Computed values

When the (100) surface of CaPd2P2 (calcium palladium phosphide) (I4/mmm) (d_slab = 8.2 Å) is calculated with DFT-PBE (remark: doubtful: it includes the strain energy of another functional's geometry), the surface energy is 1.00 J m⁻².